DFT results

Fe4Co6MnNi5 [Fmmm, No. 69]
functional: PET-OMat-S (machine-learned potential)
remark: doubtful: the cell and its end members may not have kept one structure
energy of mixing from Fe2Co3Ni3 and Fe2Co3Mn3 in the Pmmm structure: 21.45 meV/atom